First-principles data

* RbAg$_2$VBr$_6$ in #1: r²SCAN+U+rVV10 ΔH$_f$ -0.94 eV/atom